Calculated properties

[HSE06 on r2SCAN geometries] amorphous mixed oxide of indium, gallium and zinc in the atomic proportions 1:3:6, H atom (neighbours Ga at 1.71 Å (which has 4 O), Zn at 1.77 Å (4 O); nearest O at 2.35 and 2.41 Å) at interstitial H (charge -1; as H on metal; nearest metals Ga at 1.7 Å, Zn at 1.8 Å, Ga at 2.2 Å, Ga at 2.6 Å and In at 3.5 Å) (remark: such values missed their lab check, which had only other elements; a learned potential made the glass; usually not the lowest form at this charge): ²H quadrupole coupling constant C_Q = 0.056 MHz, asymmetry parameter η of the electric field gradient tensor = 0.23